DFT results

[ωB97X-D3(BJ)] gaseous P2H4⁺, doublet, cation of: diphosphane: Hirshfeld partial charge of each PH₂ moiety = 0.50 e, net spin population on each PH₂ unit in the Hirshfeld (stockholder) scheme = 0.50